Computed values

According to PBEsol, the (010) B3SbAs2 surface in Imm2, #44 (20.9 Å film) has a surface energy per unit area of 1.70 J/m².

According to LDA, the (110) surface of CsKSiF6 in F-43m (6.1 Å film) (remark: doubtful: it includes the strain energy of another functional's geometry) has a surface energy per unit area of 0.20 J/m².

According to PBEsol, the (11-20) CuPt-ordered GaAlAs2 surface (16.1 Å film) has a surface energy per unit area of 0.77 J/m².

At the LDA level, the (110) body-centered cubic molybdenum surface (15.7 Å film) (remark: doubtful: it includes the strain energy of another functional's geometry) shows a surface energy per unit area of 3.34 J/m². As measured, Mo (bcc, Im-3m) has a mean surface energy of 2.2 J/m².

At the PBEsol level, the (11-20) wurtzite cadmium monoxide surface (7.3 Å film) shows a surface energy per unit area of 0.84 J/m². In the lab, CdO (Fm-3m) shows a mean surface energy of 0.5 J/m² (rough surface enthalpy from heat of dissolution of powder, heat of solution calorimetry).

According to r2SCAN, the (110) WCrSi4 surface in C2/m, #12 (11.6 Å film) (remark: doubtful) has a surface energy per unit area of 2.34 J/m².

At the LDA level, the (010) surface of Sc3AlN4 in C2/m (7.7 Å film) (remark: doubtful: it includes the strain energy of another functional's geometry) shows a surface energy per unit area of 3.03 J/m².

At the PBEsol level, the (001) surface of ScAlO3 in C2/m (11.5 Å film) (remark: doubtful: it includes the strain energy of another functional's geometry) shows a surface energy per unit area of 1.68 J/m².

At the LDA level, the (11-20) WMo2C3 surface in P-6m2, #187 (8.6 Å film) shows a surface energy per unit area of 4.08 J/m².

At the PBEsol+D3(BJ) level, the (001) Au3Cd2 surface in C2/m, #12 (9.5 Å film) (remark: doubtful: it includes the strain energy of another functional's geometry) shows a surface energy per unit area of 1.68 J/m².

According to PBEsol, the (110) zinc-blende cadmium(II) sulfide surface in F-43m, #216 (12.5 Å film) has a surface energy per unit area of 0.42 J/m².

At the revPBE level, the (110) surface of MgAg in Pm-3m (4.6 Å film) shows a surface energy per unit area of 0.83 J/m².

According to PBE+D3, the (110) rock-salt indium mononitride surface in Fm-3m, #225 (6.6 Å film) (remark: doubtful: it includes the strain energy of another functional's geometry) has a surface energy per unit area of 1.78 J/m².

According to PBEsol, the (110) MnFe surface in P4/mmm, #123 (10.3 Å film) (remark: doubtful) has a surface energy per unit area of 3.82 J/m².

At the SevenNet-l3i5 (machine-learned potential) level, the (110) PdFe3 surface in Fm-3m, #225 (6.2 Å film) shows a surface energy per unit area of 2.47 J/m².

According to rev-vdW-DF2, the (001) HfTa2C3 surface in I4/mmm, #139 (13.5 Å film) has a surface energy per unit area of 2.12 J/m².

According to PBEsol, the (110) Ba3Sr surface in Fm-3m, #225 (3.4 Å film) has a surface energy per unit area of 0.42 J/m².

According to WC, the (101) L10 CoPt surface in P4/mmm, #123 (13.1 Å film) (remark: doubtful: it includes the strain energy of another functional's geometry) has a surface energy per unit area of 2.04 J/m².

At the PBEsol level, the (100) WRuN surface in P4/nmm, #129 (7.0 Å film) shows a surface energy per unit area of 3.05 J/m².

According to revPBE, the (11-20) Sn2GeSeTe2 surface in P3m1, #156 (6.4 Å film) (remark: doubtful: it includes the strain energy of another functional's geometry) has a surface energy per unit area of 0.21 J/m².

According to PBE, the (001) rock-salt zirconium(III) nitride surface in Fm-3m, #225 (13.8 Å film) has a surface energy per unit area of 1.35 J/m².

According to LDA, the (100) In3GaTe4 surface in I-42m, #121 (4.1 Å film) has a surface energy per unit area of 0.33 J/m².

According to rVV10, the (001) surface of Pd in Fm-3m (3.9 Å film) (remark: doubtful: it includes the strain energy of another functional's geometry) has a surface energy per unit area of 1.70 J/m². When Pd (fcc, Fm-3m) is measured, the mean surface energy is 2.1 J/m².

At the PBEsol level, the (10-10) delafossite CuRhO2 surface in R-3m, #166 (3.5 Å film) shows a surface energy per unit area of 1.18 J/m².